[DFT (PBE)] monoclinic RuRhO4(001) [P21/c], 7.7-Å-thick slab: DOS near EF (about ±0.2 eV) = 0.538 states/eV per atom
[DFT (PBEsol)] orthorhombic Hf3O8(010) [Cmmm], 5.6-Å-thick slab: DOS near EF (about ±0.2 eV) = 1.058 states/eV per atom
[r2SCAN+rVV10] rhombohedral Ag(11-20) [R-3m], 7.2-Å-thick slab: DOS near EF (about ±0.2 eV) = 0.231 states/eV per atom
[DFT (PBEsol)] tetragonal RuNi(101) [P4/mmm], 10.6-Å-thick slab: DOS near EF (about ±0.2 eV) = 1.540 states/eV per atom
[DFT-LDA] AuNiSn, (001) thin film, about 12 Å thick, with antimony in place of the outermost tin (remark: doubtful): DOS near EF (about ±0.2 eV) = 0.777 states/eV per atom
[BLYP] NiH [Fm-3m], (001) surface, 7.4 Å film (remark: doubtful): DOS near EF (about ±0.2 eV) = 0.566 states/eV per atom
[DFT (PBEsol)] hexagonal HfMoN2(11-20) [P-6m2], 4.4-Å-thick slab: DOS near EF (about ±0.2 eV) = 0.681 states/eV per atom
[DFT-LDA] rhombohedral InBP2 [R3m]: DOS near EF (about ±0.2 eV) = 0.073 states/eV per atom
[DFT (PBE)] tetragonal RuNiAl3(110) [I4mm], 6.5-Å-thick slab: DOS near EF (about ±0.2 eV) = 0.457 states/eV per atom
[PBE+D3(BJ)] TaMoS4 [Cm], sheet, 1 layer: DOS near EF (about ±0.2 eV) = 0.473 states/eV per atom
[DFT (PBE)] hexagonal NbMoB4(11-20) [P6/mmm], 6.2-Å-thick slab: DOS near EF (about ±0.2 eV) = 0.249 states/eV per atom
[DFT (PBE)] Al2CS [R3m], (11-20) surface, 8.5 Å film: DOS near EF (about ±0.2 eV) = 0.248 states/eV per atom
[DFT (PBEsol)] orthorhombic TaNbN2(100) [Imm2], 5.9-Å-thick slab: DOS near EF (about ±0.2 eV) = 0.620 states/eV per atom
[DFT-LDA] tetragonal NaFeAs(100) [P4/nmm], 9.7-Å-thick slab (remark: doubtful): DOS near EF (about ±0.2 eV) = 0.977 states/eV per atom
[DFT (PBEsol)] tetragonal ZrTiN2(110) [P4/mmm], 11.0-Å-thick slab: DOS near EF (about ±0.2 eV) = 0.418 states/eV per atom
[DFT (PBEsol)] hexagonal MoP(11-20), 6.4-Å-thick slab: DOS near EF (about ±0.2 eV) = 0.751 states/eV per atom
[DFT (PBEsol)] PtS2 [Pnnm]: DOS near EF (about ±0.2 eV) = 0.420 states/eV per atom
[DFT (PBE)] rock salt NbC [Fm-3m]: DOS near EF (about ±0.2 eV) = 0.371 states/eV per atom, Fermi-surface average of vF = 8.037 10⁵ m/s
[DFT (PBEsol)] Fe2VN3 [P3m1], (11-20) surface, 6.0 Å film: DOS near EF (about ±0.2 eV) = 0.799 states/eV per atom, spin polarization around the Fermi energy = -12.28 %, max. atomic spin moment ms = 0.763 μB
[DFT (PBE)] orthorhombic PtPdZn2(001) [Cmcm], 6.1-Å-thick slab (remark: doubtful): DOS near EF (about ±0.2 eV) = 0.358 states/eV per atom
[DFT (r2SCAN)] orthorhombic BaSrPt2Sb6 [Amm2] (remark: doubtful): DOS near EF (about ±0.2 eV) = 0.528 states/eV per atom
[DFT (r2SCAN)] L10 NiCu(110), 7.0-Å-thick slab: DOS near EF (about ±0.2 eV) = 1.354 states/eV per atom
[DFT (PBEsol)] 1T-RhTe2 [P-3m1]: DOS near EF (about ±0.2 eV) = 0.532 states/eV per atom, Fermi-surface average of vF = 6.531 10⁵ m/s
[DFT-LDA] orthorhombic Mo2CSi(100) [Pmn21], 4.5-Å-thick slab: DOS near EF (about ±0.2 eV) = 0.632 states/eV per atom